[PBEsol] MnFe2Ni9 (P-3m1, #164), biaxial ε_∥ = +3%, (0001) plane: strain along the (0001) plane normal = -1.672 %
[PBE] hexagonal Laves phase NbFe2, biaxial ε_∥ = -1%, (0001) plane: strain along the (0001) plane normal = 0.774 %
[PBE] HfMoN2 (P-3m1), -3% biaxial strain in the (0001) plane: strain along the (0001) plane normal = 1.483 %
[PBEsol] CrTiSiN (R3m, #160), biaxial ε_∥ = -2%, (0001) plane: strain along the (0001) plane normal = 1.728 %
[r2SCAN] SnSi7C8 (P3m1), -1.6% biaxial strain in the (0001) plane: strain along the (0001) plane normal = 0.324 %
[PBE] ordered Mg0.5Zn0.5O (R3m, #160), biaxial ε_∥ = +1.6%, (0001) plane: strain along the (0001) plane normal = -1.075 %
[r2SCAN] HfZrTiN3 (P3m1, #156), biaxial ε_∥ = -1.6%, (0001) plane: strain along the (0001) plane normal = 1.185 %
[r2SCAN] Pt6TiSi2 (P-6), -3% biaxial strain in the (0001) plane: strain along the (0001) plane normal = 5.218 %
[PBEsol] Mg2LaNi9 (R-3m, #166), biaxial ε_∥ = -0.5%, (0001) plane: strain along the (0001) plane normal = 0.351 %
[PBE+D3(BJ)] ordered W0.25Mo0.75S0.75Se1.25 (P3m1, #156), biaxial ε_∥ = -3.6%, (0001) plane: strain along the (0001) plane normal = 1.426 %
[PBE] ordered ZnS0.5Se0.5 (P3m1, #156), biaxial ε_∥ = +2%, (0001) plane: strain along the (0001) plane normal = -1.141 %
[r2SCAN+rVV10] ordered Sn1.5Si0.5C (P3m1, #156), biaxial ε_∥ = -2.4%, (0001) plane: strain along the (0001) plane normal = -0.131 %